At the PET-MAD-S 1.6 (machine-learned potential) level, the (110) facet of Ca1 F1 H1 [F-43m, No. 216] (11.5 Å film) shows a surface energy of 0.7 J/m². According to hybrid DFT (HSE06), a sheet of BiSbTe3 [R3m] (1 layer) has a calculated smallest direct gap of 1.382 eV. At the DFT-LDA level, the (110) facet of Ag1 In1 Ti2 [P4mm, No. 99] (4.6 Å film) shows a mean distance to the nearest neighbour of 2.602 Å, a distance between the film's outermost nuclei of 3.308 Å and a shortest distance between two atoms of 2.472 Å. At the DFT (PBEsol) level, a neutral Bi-on-Se antisite (next to 3 Bi) in a sheet of BiSbSe3 (under +1.5% of biaxial strain in its plane, 35-atom cell) shows a calculated widest gap near the Fermi level of 0.383 eV and a calculated gap between filled and empty levels of 0.000 eV. At the DFT (PBEsol) level, the (100) facet of C2 Ge1 Si3 [I-4m2, No. 119] (6.5 Å film) shows a mean distance to the nearest neighbour of 1.945 Å, a distance between the film's outermost nuclei of 5.687 Å and a shortest distance between two atoms of 1.822 Å. At the HSE06@PBE level, a (0001) surface slab of N4 Si3 (about 7 Å thick, with Sb for the outermost N) shows an ionization potential of 5.7 eV. At the DFT (PBE) level, the (10-10) surface of Fe2Ni [P-3m1] (14.0 Å film) shows a surface energy of 2.2 J/m². According to DFT (r2SCAN), the (010) facet of Al3 N1 P1 Sb1 [Cm, No. 8] (7.3 Å film) has an electron affinity of 3.8 eV.